three-coordinate fluorine with a neighboring silicon atom in HfO₂ at a relative chemical potential Δμ(O) of −3 eV by VASP (PBEsol, Makov-Payne) (remark: Fermi level 2 eV below the conduction edge) => formation energy E_f 0.828 eV